| Formula | Case | Functional | Remark | Lattice constant a [Å] | Length of lattice vector b [Å] | Lattice parameter c [Å] | V per formula unit [Å³] | max. cell-angle deviation from 90° [deg] |
|---|---|---|---|---|---|---|---|---|
| rutile-structured TiO2 with Ti-site Si substitution (1 in 8 f.u.) | -2% biaxially strained (110) layer, C2/m symmetry, axes in the ideal rutile setting, a ≤ b | DFT (PBEsol) | not checked against measurements; for one orientation of the dopants | 4.544 | 4.544 | 2.855 | 29.45 | 2.4 |